Computed values

When the reaction Hf* + 4 F* + 3 SiH4(g) → HfH3F(g) + 3 SiH3F(g) at the added Hf atom (originally bonded to 6 F) on HfF4(100) with an extra HfF4 formula unit (surface unit cell of 1.52 nm²) is calculated with ωB97M-V//r²SCAN+rVV10 (remark: r2SCAN+rVV10 missed its lab check on which materials etch), the overall reaction energy per atom removed is 5.39 eV.
We ran BEEF-vdW on rescaled rev-vdW-DF2 geometries on oxygen in-diffusion at Ir(100) (1.7 O atoms/nm², from the lowest-energy site within 2.15 Å below the surface to the lowest-energy site at a depth of 2.15–4.3 Å) (remark: not checked against measurements; the real surface reconstructs, unlike this one; the saddle leads to a state with a displaced host atom; not the effective barrier, as the route passes a lower minimum that would trap the atom) and found that its energy of the saddle point relative to the starting site (without zero-point energy) is 1.70 eV.
When the bond-breaking step HCHO* → CH2* + oxygen adatom on ruthenium (0001) with a preadsorbed C2H5 density of 5.9 nm⁻² (1.02 nm² surface supercell) is calculated with rev-vdW-DF2 (remark: this method missed its lab check on clean surfaces' barriers), the activation barrier from the adsorbed reactant is 0.91 eV and the energy of the transition state less that on the clean surface, both relative to the gas is 0.64 eV.
We ran PBE0-D3(BJ)/SMD//B3LYP-D4 on the aqueous cleavage of the Ta-O bond of TaO(OH)2-OTaO(OH)2 (a cluster model of Ta2O5) by HF (6 further explicit waters, etchant at 1 mol/L, a path on which the metal first binds the new group) (remark: this method missed its lab check; includes the metal's uptake of water; the metal may hold too few waters; forms with a further bridge, which can be much lower, were left out) and found that its Gibbs energy of the product complex relative to the separated reactants (25 °C) is -75.4 kJ/mol.